DFT results

hydroxylated monoclinic HfO2(-111), with 2.3 terminal OH and 2.3 bridging OH per nm², reaction O-H* + Hf(NEtMe)4 → O-Hf(NEtMe)3* + HNEtMe (first ligand exchange), 1.31 nm² cell
functional: HSE06-D3(BJ)//r2SCAN+rVV10
remark: r2SCAN+rVV10 missed its lab check on barriers; a lower path may exist
activation barrier (from the adsorbed state): 0.19 eV
transition-state energy (relative to the separated reactants): -2.57 eV
reverse barrier (from the adsorbed products): 0.79 eV

gaseous InCl2(SMe), name: dichloro(methanethiolato)indium
functional: ωB97X-D3(BJ)
zero-point energy: 1.135 eV
lowest harmonic wavenumber: 48 cm-1
highest harmonic wavenumber: 3188 cm-1

amorphous oxide with a metal composition of In:Ga:Zn = 5:1:6, Zn atom (bonded to 4 O; 3.61 Å from the defect) at an O vacancy (charge +2; the missing O was bonded to 2 In and 2 Zn; nearest metals In at 2.5 Å, Zn at 2.6 Å, Zn at 2.6 Å, Zn at 2.6 Å and In at 2.7 Å)
functional: HSE06 on r2SCAN geometries
remark: such values missed their lab check; a learned potential made the glass
quadrupole coupling C_Q of ⁶⁷Zn: -14.4 MHz

gas-phase DEA reaction SnH2Cl + e⁻ → SnHCl + H⁻
functional: PBE0-D3(BJ)//ωB97X-D3(BJ)
remark: not checked against measurements
thermochemical threshold energy at 0 K: 0.99 eV

β-N4Si3, Si-site C complexed with Si-site C, charge -1, spin 1/2, about C1 symmetry, nucleus: Si with 4 N at 1.63 to 1.80 Å, 2.98 Å from the atom with the most spin
functional: DD-PBE0 on HSE06 geometries
remark: this charge is never the stable one; the isotropic part lacks core polarization
isotropic ²⁹Si hyperfine coupling a: -46.4 MHz
axial ²⁹Si hyperfine coupling b (A∥ = a + 2b): -2.69 MHz

W (Im-3m), interstitial Cl, under 1 bar each of HCl and H2, if no compound forms
functional: r2SCAN+rVV10 on rescaled r2SCAN geometries
remark: not checked against measurements
log10 of the solubility in Cl atoms per host atom (100 °C): -130.4
log10 of the solubility in Cl atoms per host atom (400 °C): -74.5
log10 of the solubility in Cl atoms per host atom (800 °C): -48.5

amorphous sp²-bonded BN, one NH3 molecule, at one cell's bottleneck, in a ring of 8 B and 8 N atoms, centred 1.71 Å from the nearest atom of the undisturbed glass, closest contact H to B 1.95 Å
functional: r2SCAN+rVV10
remark: the glass is a bond-switching model; for the intact gas, which may also react with the glass; a lower path may be missing
length of the hop over the barrier: 2.8 Å
largest net move of an atom of the glass in the hop over the barrier: 0.4 Å
barrier of that single hop from its shallower side (at coarser settings): 1.34 eV
barrier of that single hop from its deeper side (at coarser settings): 1.89 eV

trimethylsiloxy-functionalized α-cristobalite SiO2(101) (2.4 OSiMe3 and 2.4 OH per nm²) with adsorbed H2O, coverage 0.61 per nm², intact
functional: r2SCAN+rVV10
remark: one of several forms of this termination
deformation energy of the surface: 0.14 eV
deformation energy of the adsorbate: 0.01 eV
interaction energy of the deformed adsorbate and surface: -0.97 eV
nonlocal dispersion term of the adsorption energy: -0.15 eV
zero-point energy change on adsorption: 0.12 eV
highest harmonic wavenumber of the adsorbate: 3731 cm-1

clean Cu(111), surface Cu atom (bonded to 9 Cu, and to N of the adsorbate; 0.3 Å above the adsorbate-free surface's top heavy atom; one of 3 alike) beside intact adsorbed HfCp(NMe2)3, coverage 0.67 per nm²
functional: r2SCAN+rVV10
shortest bond length Cu-Cu: 2.55 Å
longest bond length Cu-Cu: 2.74 Å
bond length Cu-N (to the adsorbate): 2.22 Å

CH3CHC(a) → CH2CHC(a) + H(a) on the Ir(111) facet
functional: rev-vdW-DF2
C-H distance in the transition state (breaking bond): 1.49 Å
magnitude of the transition state's imaginary frequency (rigid slab): 737 cm-1
net Bader charge on the adsorbate in the transition state: -0.28 e
zero-point correction to the forward barrier: -0.13 eV

amorphous oxide with a metal composition of In:Ga:Zn = 2:1:1, In atom (bonded to 6 O at 2.10 to 2.38 Å), defect-free, quenched sample 4
functional: LAK on r2SCAN geometries
remark: such values missed their lab check, which had only other elements; a learned potential made the glass
quadrupole coupling C_Q of ¹¹⁵In: 212 MHz

Na adatom on a free-standing 1H-MoTe2 monolayer containing a single top-layer Te vacancy, at the transition state for passing through
functional: r2SCAN+rVV10
deformation energy of the sheet: 3.25 eV

2×1-reconstructed Si0.5Ge0.5(100) surface, one H per dimer atom, after 4.9 H per square nanometre are replaced by F, reaction H(surface) + HF(g) → F(surface) + H2(g), 1.23 nm² cell
functional: rev-vdW-DF2//r2SCAN+rVV10
remark: r2SCAN+rVV10 missed its lab check on metals; a rebuilt layer, which a real surface needn't reach; one random arrangement of the alloy
mean reaction energy (from zero up to this coverage): -0.90 eV
mean reaction energy (from 3.3 per nm² up to this coverage): -0.70 eV

gas-phase dissociative ionization e⁻ + AlMe(hfac) → Al(hfac)⁺ + CH3 + 2 e⁻, hfac: hexafluoroacetylacetonato
functional: PBE0-D3(BJ)//ωB97X-D3(BJ)
remark: not checked against measurements
thermochemical threshold energy at 0 K: 10.75 eV

clean TiN(100) surface, GaCl3 adsorbed, 1.16 nm² cell, gas at 10 Pa
functional: transition-state theory on r2SCAN+rVV10
remark: not checked against measurements; the adsorbed molecule has a nearly broken bond
log10 of the equilibrium fractional coverage by the intact molecule, ignoring reactions (250 °C): 0.0

single Cu adatom on Ru(0001) with Sn in a quarter of its top layer
functional: transition-state theory on r2SCAN+rVV10 with PBEsol's prefactor
remark: not checked against measurements; the slab's magnetism may be an artefact; the added element's arrangement is assumed
rate per path of hopping in the easiest direction (25 °C): 360 s⁻¹
rate per path of hopping in the easiest direction (100 °C): 33000 s⁻¹
rate per path of hopping in the easiest direction (250 °C): 5.7e+06 s⁻¹
rate per path of hopping in the easiest direction (400 °C): 1e+08 s⁻¹

clean Rh(111), Mg atom (bonded to 6 C, and to 3 Rh of the surface) of intact adsorbed MgCp2, coverage 1.01 per nm²
functional: r2SCAN ΔSCF on r2SCAN+rVV10 geometries
remark: not checked against measurements; partly dissociated, with a bond stretched by over 18%; at best metastable, as a reacted form is lower
core-level Mg 2p3/2 binding-energy shift (relative to Mg bonded to 10 C in gaseous MgCp2, after adding the adsorbate-free surface's work function): -1.57 eV
initial-state part of the Mg 2p3/2 shift (relative to Mg bonded to 10 C in gaseous MgCp2, after adding the adsorbate-free surface's work function): 1.15 eV
final-state (screening) part of the Mg 2p3/2 shift (relative to Mg bonded to 10 C in gaseous MgCp2, after adding the adsorbate-free surface's work function): -2.72 eV

bare Co(0001), ordered monolayer of the phosphonic acid C4H11O3P (R-PO(OH)2 → RPO3H* + ½ H2, R = butyl), 3.17 molecules per nm², 1 per cell
functional: rev-vdW-DF2
number of gauche bonds in the tails: 0 per cell
mean number of bonds to the surface: 2 per molecule
mean bond length from the molecule's O to the surface's Co: 2.05 Å

B(OEt)3 adsorbed on hydroxylated α-Al2O3(0001), with 15.3 bridging OH per nm², coverage 0.73 per nm², intact
functional: ωB97M-V//r2SCAN+rVV10
remark: not checked against measurements
adsorption energy (negative if bound): -1.09 eV

amorphous oxide with a metal composition of In:Ga:Zn = 2:3:1, O atom (bonded to 1 In and 2 Ga; 2.77 Å from the defect) at interstitial H (charge -1; as a hydroxyl; nearest metals Ga at 2.3 Å, Ga at 2.4 Å, Ga at 2.5 Å, In at 2.5 Å and In at 2.8 Å)
functional: DFT (r2SCAN)
remark: not checked against measurements; a learned potential made the glass; it may ionize in a larger cell; metals trap two of the electrons, and in HSE06 such forms are almost never as stable as charge +1; without the cell's charged background, about 0.2 eV higher per unit of positive charge; with the core hole its sign may differ
initial-state O 1s binding-energy shift (relative to its element's mean in the defect-free film): -0.71 eV
initial-state O 1s binding-energy shift (relative to the same atom without the defect): 0.02 eV

regular network Si-O bond near the interface of a-SiO2 with an a-HfO2 overlayer, 1.3 Å into the amorphous SiO2 from interface 1, total charge 0, reaction: Si-O + H2 → Si-H + H-O
functional: DFT (r2SCAN)
remark: one path at one site in one model; the products have a lower arrangement; only H's modes are counted; not checked against measurements
zero-point correction to the forward barrier (with hydrogen): 0.096 eV
zero-point correction to the forward barrier (with deuterium): 0.068 eV
zero-point correction to the reverse barrier (with hydrogen): -0.140 eV
zero-point correction to the reverse barrier (with deuterium): -0.099 eV
zero-point correction to the reaction energy (with hydrogen): 0.236 eV
zero-point correction to the reaction energy (with deuterium): 0.167 eV

F_i in a-In-Zn-O (In:Zn = 1:1), at a site where it rests at charge -1 as a fluoride ion, with F bonded to Zn at 2.10 Å, Zn at 2.11 Å, In at 2.29 Å, Fermi level at the conduction band minimum, against ½F2
functional: hybrid DFT (HSE06)
remark: a learned potential made the glass; not checked against measurements; one site in one model
formation energy (charge -1): -2.38 eV

w-Zn0.67Mg0.33O:Be with Be at 8.33% of cation sites, stress-free, one quasi-random Zn28Mg16Be4O48 cell
functional: r2SCAN+rVV10
remark: not checked against measurements
electromechanical coupling kt²: 12.7 %

a-La2Si2O7, reaction Si-O + H2O → Si-OH + H-O of one molecule with one Si-O bond, at one 1.64 Å bond picked as typical, with the attacked Si bonded to 4 O, and the leaving O to 1 Si and 2 La at angles of 95° and 118° to the bond
functional: PBE0-D3(BJ) on r2SCAN+rVV10 geometries
remark: a learned potential made the glass
calculated gap of the cell at Γ (before the molecule comes): 6.96 eV
calculated gap of the cell at Γ (with the molecule beside it, before it reacts): 6.95 eV
calculated gap of the cell at Γ (in the product): 6.98 eV

otherwise clean Si(001)-2×1, reaction SiCl2* → SiCl* + Cl* (decomposition of an adsorbed fragment; the group's Cl moves to a surface Si atom that is two bonds from its site) bridging the two atoms of one dimer (Si and Si), 2.36 nm² cell
functional: transition-state theory on HSE06-D3(BJ)//r2SCAN+rVV10
remark: r2SCAN+rVV10 missed its lab check on barriers; a state with two lone dangling bonds may have a lower, spin-polarized form
log10 of the rate constant of crossing the barrier in s⁻¹ (400 °C): 7.1
log10 of the rate constant of crossing the barrier in s⁻¹ (600 °C): 8.3
log10 of the rate constant of crossing the barrier in s⁻¹ (800 °C): 9.1
log10 of the rate constant of crossing the barrier in s⁻¹ (1000 °C): 9.7

pseudomorphic Os on Ni(111)
functional: RPBE
remark: the same calculation in r2SCAN+rVV10 missed its lab check on wetting
energy per atom to add monolayer 2 from the unstrained bulk metal: 0.87 eV
energy per atom to add monolayer 3 from the unstrained bulk metal: 0.94 eV
energy per atom to bury the first monolayer under the substrate's top layer: 0.00 eV

heavily Bi-doped Si3Ge (P-4m2) with 6.25% substitution on the Ge sublattice (7.5×10²⁰ cm⁻³), ordered alloy, periodic array of neutral dopants, at the undoped r2SCAN lattice, no spin-orbit coupling
functional: HSE06 on r2SCAN geometries
remark: this method missed its lab check
calculated change in the band gap on doping (between the host-like band edges): -0.226 eV

gas-phase reaction SiH3(OiPr) → SiH2 + iPrOH
functional: PBE0-D3(BJ)
remark: not checked against measurements; the saddle lies below the separated products
activation enthalpy at 298 K (one step): 301.0 kJ/mol
activation entropy at 298 K and 1 bar (one step): -4 J/(mol K)

gas-phase reaction GeCl2(OH)2 → GeCl2(OH) + OH
functional: a collision-limit estimate on ωB97M(2)//PBE0-D3(BJ)
remark: not checked against measurements
log10 of an upper bound on the high-pressure rate constant in s⁻¹ (200 °C): -28.3
log10 of an upper bound on the high-pressure rate constant in s⁻¹ (300 °C): -20.2
log10 of an upper bound on the high-pressure rate constant in s⁻¹ (400 °C): -14.5

GaP (F-43m), Zn on Ga's site at the coherent twin boundary on (111), a rotation twin, charge -1
functional: PBEsol on rescaled r2SCAN geometries (VASP)
remark: not checked against measurements; uncertain by about 0.005 eV from the potential step across the fault
segregation energy (on the site nearest the fault plane, negative if bound, from the side of the polar fault on which the guest's energy is lower): 0.008 eV
segregation energy (on the lowest site near the fault, negative if bound, from the side of the polar fault on which the guest's energy is lower): 0.001 eV

HfCl4 adsorbed on hydroxylated bixbyite Y2O3(111) with 3.1 × 10¹⁴ bridging OH per cm², coverage 0.52 per nm², intact
functional: RPA@PBEsol//r2SCAN+rVV10
remark: not checked against measurements; at best metastable, as a reacted form is lower in r2SCAN+rVV10; a bond of the surface opens
adsorption energy (negative if bound): -3.37 eV

AlNi (Pm-3m, cubic), free-standing 0.72 nm thick (100) film, 5 atomic layers, both faces Al-terminated, with 6.1 F atoms/nm² adsorbed in an ordered layer on the top face
functional: PBEsol on rescaled r2SCAN geometries
remark: not checked against measurements
adsorption energy per F atom (against ½ F2, negative if bound, without zero-point energy): -4.67 eV